First-principles data

crystal	system	theory	remark	energy of the transition state with respect to the separated reactants (free molecule and glass) [eV]	Ea (from the molecule's lowest state next to the bond) [eV]
SiO2 (amorphous, ordinary density, from bond switching)	reaction Si-O + HF → Si-F + H-O of one molecule with one Si-O bond, attack on Si bonded to 4 O, cleaving one 1.64 Å bond to O that bridges 2 Si at 143°, site chosen for low product energy	r2SCAN+rVV10	barely checked against measurements; the glass is a bond-switching model; probably about 0.2 eV too low, to judge by coupled cluster on molecules	0.55	0.93